Simulation summary

## Al<sub>2</sub>Cu<sub>2</sub>Pd<sub>2</sub>Au<sub>3</sub> in P3m1, ε = +1.5% along [0001], all other strain components zero
SevenNet-0 (machine-learned potential) results
energy relative to the unstrained structure: 1.709 meV per atom
uniaxial tensile stress (negative in compression): 2.328 GPa

## Ga2O3 in R-3, +2.4% uniaxial strain along [0001], other dimensions held
SevenNet-0 (machine-learned potential) results
energy relative to the unstrained structure: 4.140 meV per atom
uniaxial tensile stress (negative in compression): 5.163 GPa

## zinc-blende HgSe in F-43m, (111)-plane biaxial strain: +1.2%
GGA-PBE results
energy relative to the unstrained structure: 2.033 meV per atom
average in-plane stress (σ<sub>xx</sub> + σ<sub>yy</sub>)/2 (tensile > 0): 0.888 GPa

## fcc Co, +1% (110) biaxial strain, out-of-plane dimension fixed
MACE-MPA-0 (machine-learned potential) results
energy relative to the unstrained structure: 3.175 meV per atom
average in-plane stress (σ<sub>xx</sub> + σ<sub>yy</sub>)/2 (tensile > 0): 4.505 GPa

## NbO2 in I41/a, +0.75% biaxial strain in the (001) plane
GGA-PBEsol results
energy relative to the unstrained structure: 1.201 meV per atom
average in-plane stress (σ<sub>xx</sub> + σ<sub>yy</sub>)/2 (tensile > 0): 2.535 GPa

## TaTiO<sub>4</sub> in I-4m2, +1.5% uniaxial strain parallel to [100]
SevenNet-0 (machine-learned potential) results
energy relative to the unstrained structure: 0.994 meV per atom
uniaxial tensile stress (negative in compression): 2.018 GPa

## Pb2SiSe4 in P21/c, +3% uniaxial strain along [001]
GFN1-xTB (tight binding) results
energy relative to the unstrained structure: 2.309 meV per atom
uniaxial tensile stress (negative in compression): 0.991 GPa

## BiSb<sub>3</sub>Se<sub>2</sub>Te<sub>3</sub>S in Cm, +2.4% shear, axes [010] and [100]
MACE-MPA-0+D3(BJ) (machine-learned potential) results
energy relative to the unstrained structure: 1.083 meV per atom
τ: 0.487 GPa